Simulation summary

[DFT-PBE] Ba2 O5 Sb2 (P2₁/c, no. 14): CBM effective mass = 0.57 mₑ
[DFT-PBEsol] Pd3 Si3 Ta1 Ti2 (Amm2, no. 38), shear strain of +1.5% between the [010] and [100] directions: electronic DOS in a window of about ±0.2 eV centered on the Fermi energy = 0.479 states/eV per atom, strain energy per atom = 1.297 meV/atom, shear stress τ = 1.887 GPa
[PET-MAD-S 1.6 (machine-learned potential)] Ge1 O6 Si2 (C222, no. 21), under biaxial strain of +2% in the (010) plane, other dimensions fixed: strain energy per atom = 10.56 meV/atom, average in-plane stress (tensile positive) = 5.606 GPa
[DFT-PBEsol] CaTi2GeO6 (Fm-3m), at 9 GPa: volume per atom = 11 Å3/atom
[DFT-PBE] MgO (Fm-3m), at 3 GPa: hole effective mass (harmonic mean over directions) = 0.859 mₑ
[DFT-PBEsol] Na2Cu2TeO6 (C2/m) (remark: doubtful): CBM effective mass = 4.98 mₑ
[SCAN] Ba2 Nb2 O7 (Cmc2₁, no. 36), at the lattice parameters of Sr₂Nb₂O₇: CBM effective mass = 0.82 mₑ
[DFT-PBE] ordered CdS₀.₄Se₀.₄Te₀.₂ (I4̄m2, no. 119): enthalpy of formation = -0.6 eV/atom